Calculations on a neutral Ru-on-Y antisite defect (next to 6 Rh and 2 Ru) in Rh5RuY6 in Cmmm (36 atoms per supercell, pure elements as reference) with DFT-HSE06 (remark: doubtful: it includes the strain energy of another functional's geometry) yield a defect formation energy of 3.8 eV. With r²SCAN+D3(BJ)-ATM, we obtain for a neutral S vacancy defect (site 5 of 8) in Zn3Cd4MgS8 in Pm (32 atoms per supercell, pure elements as reference) (remark: doubtful: it includes the strain energy of another functional's geometry) a defect formation energy of 3.0 eV.